According to r2SCAN+D3(BJ), a sheet of Sb6Se4Te5 [C2/m] (2 layers) has a mean nearest-neighbour (NN) spacing of 2.881 Å, an out-of-plane distance between the outermost atoms of 17.71 Å and a mean spacing of neighbouring layers of 10.24 Å. At the r²SCAN level, the (11-20) surface of KICl2 [P63/mmc] (12.5 Å film) shows a mean nearest-neighbour (NN) spacing of 2.706 Å, a distance between the top and bottom atomic planes of the slab of 9.945 Å and a shortest interatomic distance of 2.567 Å. According to r²SCAN, the (010) face of Pd5Au4Ag2 [P-1, no. 2] (4.8 Å film) has a mean nearest-neighbour (NN) spacing of 2.713 Å, a distance between the top and bottom atomic planes of the slab of 4.025 Å and a shortest interatomic distance of 2.635 Å. At the HSE06 level, the (11-20) surface of Na2TiTeO6 [R-3] (10.8 Å film) shows a mean nearest-neighbour (NN) spacing of 1.941 Å, a distance between the top and bottom atomic planes of the slab of 10.54 Å and a shortest interatomic distance of 1.670 Å. According to HSE06, the (10-10) face of Cd6SSe5 [P31m, no. 157] (6.4 Å film) has a mean nearest-neighbour (NN) spacing of 2.582 Å, a distance between the top and bottom atomic planes of the slab of 4.599 Å and a shortest interatomic distance of 2.555 Å. According to PBEsol, the (001) face of CoAl [P213, no. 198] (6.8 Å film) has a mean nearest-neighbour (NN) spacing of 2.351 Å, a distance between the top and bottom atomic planes of the slab of 5.390 Å and a shortest interatomic distance of 2.301 Å. According to r²SCAN, the (11-20) face of Pt2Pd7 [P-31m, no. 162] (4.8 Å film) has a mean nearest-neighbour (NN) spacing of 2.559 Å, a distance between the top and bottom atomic planes of the slab of 3.119 Å and a shortest interatomic distance of 2.526 Å. At the r²SCAN level, the (110) face of Mo4BSi [P4/mcc, no. 124] (8.1 Å film) shows a mean nearest-neighbour (NN) spacing of 2.334 Å, a distance between the top and bottom atomic planes of the slab of 7.285 Å and a shortest interatomic distance of 2.297 Å. According to r²SCAN, the (001) face of HfNb2Mo8 [C2/m, no. 12] (6.9 Å film) has a mean nearest-neighbour (NN) spacing of 2.600 Å, a distance between the top and bottom atomic planes of the slab of 5.885 Å and a shortest interatomic distance of 2.483 Å. According to r²SCAN, the (10-11) face of BaSi2 [P6/mmm, no. 191] (11.6 Å film) has a mean nearest-neighbour (NN) spacing of 2.703 Å, a distance between the top and bottom atomic planes of the slab of 9.641 Å and a shortest interatomic distance of 2.360 Å. According to HSE06, the (010) surface of Rb2MgZn2Se4 [C2/m] (8.0 Å film) has a mean nearest-neighbour (NN) spacing of 2.618 Å, a distance between the top and bottom atomic planes of the slab of 6.619 Å and a shortest interatomic distance of 2.285 Å. At the r²SCAN level, the (101) surface of PdNi2Al3 [P4/mmm] (5.5 Å film) shows a mean nearest-neighbour (NN) spacing of 2.423 Å, a distance between the top and bottom atomic planes of the slab of 4.615 Å and a shortest interatomic distance of 2.364 Å. At the r²SCAN level, the (010) face of Mg2Pt3Al [Cmmm, no. 65] (6.2 Å film) shows a mean nearest-neighbour (NN) spacing of 2.637 Å, a distance between the top and bottom atomic planes of the slab of 4.470 Å and a shortest interatomic distance of 2.529 Å. At the r²SCAN level, the (10-10) face of LaIrAl [P-62m, no. 189] (18.3 Å film) shows a mean nearest-neighbour (NN) spacing of 2.753 Å, a distance between the top and bottom atomic planes of the slab of 17.38 Å and a shortest interatomic distance of 2.545 Å. At the r²SCAN level, the (101) face of Ba4Ga [I4/m, no. 87] (11.6 Å film) shows a mean nearest-neighbour (NN) spacing of 3.319 Å, a distance between the top and bottom atomic planes of the slab of 11.28 Å and a shortest interatomic distance of 3.254 Å. At the r²SCAN level, the (101) face of Ti5Fe4Ga [P4/mmm, no. 123] (11.5 Å film) shows a mean nearest-neighbour (NN) spacing of 2.475 Å, a distance between the top and bottom atomic planes of the slab of 10.50 Å and a shortest interatomic distance of 2.273 Å. According to r²SCAN, the (110) face of Hf5NbRh4 [P4/mmm, no. 123] (9.3 Å film) has a mean nearest-neighbour (NN) spacing of 2.716 Å, a distance between the top and bottom atomic planes of the slab of 7.086 Å and a shortest interatomic distance of 2.612 Å. According to HSE06, the (110) face of GaVO4 [Cmcm, no. 63] (13.8 Å film) has a mean nearest-neighbour (NN) spacing of 1.716 Å, a distance between the top and bottom atomic planes of the slab of 12.36 Å and a shortest interatomic distance of 1.599 Å. At the PBEsol level, the (100) face of BaZnBiSb [I4/mmm, no. 139] (11.3 Å film) shows a mean nearest-neighbour (NN) spacing of 2.992 Å, a distance between the top and bottom atomic planes of the slab of 9.438 Å and a shortest interatomic distance of 2.611 Å. At the PBEsol level, a (110) film of MgGeO3 (about 8 Å thick, with Se for the outermost O) shows a mean nearest-neighbour (NN) spacing of 1.964 Å, an out-of-plane distance between the outermost atoms of 9.009 Å and a distance from a substituent to the closest unsubstituted atom of the slab of 2.318 Å. At the r²SCAN level, the (010) surface of PdAu6In2 [C2/m] (6.2 Å film) shows a mean nearest-neighbour (NN) spacing of 2.817 Å, a distance between the top and bottom atomic planes of the slab of 4.531 Å and a shortest interatomic distance of 2.694 Å. According to PBEsol, a slab cut parallel to the (100) plane of ZrIrSi (about 13 Å thick, with Sn for the outermost Si) has a mean nearest-neighbour (NN) spacing of 2.533 Å, an out-of-plane distance between the outermost atoms of 13.64 Å and a distance from a substituent to the closest unsubstituted atom of the slab of 2.603 Å. At the r²SCAN level, the (11-20) face of Ti3WAl2C2 [P3m1, no. 156] (4.5 Å film) shows a mean nearest-neighbour (NN) spacing of 2.199 Å, a distance between the top and bottom atomic planes of the slab of 3.035 Å and a shortest interatomic distance of 1.990 Å. At the HSE06 level, the (001) surface of CsLiCl2 [P4/nmm] (9.4 Å film) shows a mean nearest-neighbour (NN) spacing of 2.682 Å, a distance between the top and bottom atomic planes of the slab of 6.243 Å and a shortest interatomic distance of 2.327 Å. According to r²SCAN, the (100) face of CrB-type WB (9.5 Å film) has a mean nearest-neighbour (NN) spacing of 2.067 Å, a distance between the top and bottom atomic planes of the slab of 7.902 Å and a shortest interatomic distance of 1.808 Å. According to r²SCAN, the (010) face of La3Al2Sn2 [Immm, no. 71] (6.8 Å film) has a mean nearest-neighbour (NN) spacing of 2.923 Å, a distance between the top and bottom atomic planes of the slab of 4.584 Å and a shortest interatomic distance of 2.542 Å. According to r²SCAN, the (010) surface of BiIn2GaS6 [P21/m] (3.8 Å film) has a mean nearest-neighbour (NN) spacing of 2.383 Å, a distance between the top and bottom atomic planes of the slab of 2.917 Å and a shortest interatomic distance of 2.204 Å. At the r²SCAN level, the (100) face of BaFe2Se4 [I4/m, no. 87] (7.7 Å film) shows a mean nearest-neighbour (NN) spacing of 2.468 Å, a distance between the top and bottom atomic planes of the slab of 7.456 Å and a shortest interatomic distance of 2.308 Å. According to rVV10, an atomically thin sheet of ordered Sn0.5Ge0.5Sb2Te4 [Pm, no. 6] (1 layer) has a mean nearest-neighbour (NN) spacing of 3.021 Å, an out-of-plane distance between the outermost atoms of 11.51 Å, a unit-cell parameter a of 4.342 Å and a cell length b of 7.526 Å. According to PBEsol, the (111) face of beta-Co (10.0 Å film) has a mean nearest-neighbour (NN) spacing of 2.411 Å, a distance between the top and bottom atomic planes of the slab of 7.923 Å and a shortest interatomic distance of 2.403 Å. At the r²SCAN level, the (010) surface of Ag3GeS4 [Pmn21] (13.6 Å film) shows a mean nearest-neighbour (NN) spacing of 2.332 Å, a distance between the top and bottom atomic planes of the slab of 11.88 Å and a shortest interatomic distance of 2.221 Å. At the r²SCAN level, the (001) face of Ti3Cu2Al4 [C2/m, no. 12] (13.5 Å film) shows a mean nearest-neighbour (NN) spacing of 2.519 Å, a distance between the top and bottom atomic planes of the slab of 11.92 Å and a shortest interatomic distance of 2.384 Å.